Task: estimate the transition-state theory on HSE06-D3(BJ)//r2SCAN+rVV10 result for bis(ethylcyclopentadienyl)ruthenium adsorbed on a full inhibitor layer of butyltrihydroxysilane (bound by Si(nBu)(OH)3 + H* → SiC4H11O2* + H2O; 2.8 per nm²) on a-SiO$_2$ with a surface OH coverage of 4.1 per nm² (slab cell with a surface area of 1.45 nm²) (remark: not checked against measurements; one patch of a glass that a learned potential made; the slab has a lower form; with estimated vibrations).
Answer: activation energy of non-dissociative desorption at 250 °C (Arrhenius) 0.77 eV, log10 of the molecular desorption rate constant in s⁻¹ at 150 °C 9.1, log10 of the molecular desorption rate constant in s⁻¹ at 250 °C 10.9 and log10 of the molecular desorption rate constant in s⁻¹ at 350 °C 12.0

Task: estimate the transition-state theory on r2SCAN+rVV10 result for HfCl4 adsorbed on a full inhibitor layer of methanesulfonic acid (bound by MeSO3H → CH3SO3* + ½ H2; 6.1 per nm²), less one molecule per cell, on bare W(110) (1.48 nm² cell) (remark: not checked against measurements; with estimated vibrations).
Answer: activation energy of non-dissociative desorption at 250 °C (Arrhenius) 1.18 eV, log10(A$_{des}$ / s⁻¹) for molecular desorption at 250 °C 17.8, log10 of the molecular desorption rate constant in s⁻¹ at 150 °C 3.8, log10 of the molecular desorption rate constant in s⁻¹ at 250 °C 6.5 and log10 of the molecular desorption rate constant in s⁻¹ at 350 °C 8.3